BaIn2Te4(100) (I422), 12.7 Å film / hybrid DFT (HSE06) / electron affinity 3.92 eV
Mg2Nb2O7 (C2/m), (010) surface, 8.7 Å film / r²SCAN+rVV10 / electron affinity 3.16 eV
Bi2S3(0001) (R-3c), 9.3 Å film / vdW-DF3-opt2 / electron affinity 3.87 eV
KSrBr3 (Cmcm), (100) surface, 8.8 Å film / vdW-DF-C09 / electron affinity 2.30 eV
Cd2HgSeTe2 (Cmc21), (010) surface, 7.8 Å film / HSE12 / electron affinity 3.81 eV
Bi3GaO6(001) (P21/c), 16.2 Å film / DFT (PBEsol) (remark: doubtful: the cells may differ in a second way, such as a distortion that only some of them made, so their differences needn't come from the stated change) / electron affinity 2.97 eV
AlAsSiS (P3m1), nanosheet, 1 layer / rVV10 (remark: doubtful) / electron affinity 3.90 eV
InAlTe3 (P21/c), (010) surface, 4.1 Å film / DFT (PBEsol) / electron affinity 3.74 eV
LaCoN3(100) (P-1), 16.2 Å film / BLYP / electron affinity 2.05 eV
SnZnTe2, neutral Te vacancy (next to 3 Sn) in a sheet, 36-atom cell / DFT (PBEsol) (remark: doubtful) / electron affinity 4.90 eV
Sc2S3 (P-3m1), nanosheet, 1 layer / rMS-RPBEl / electron affinity 4.72 eV
CsAu2F7(001) (C2/c), 12.6 Å film / r²SCAN+D3(BJ)-ATM / electron affinity 5.73 eV